First-principles data

We ran PBEsol, with HSE06's band energies on Cs2NaPt3RhTe6 in R-3m (carriers: holes) and found that its size of the Seebeck coefficient with 10¹⁸ holes per cm³, by that model is 500 μV/K and its holes' density-of-states mass on HSE06's bands is 1.76 mₑ.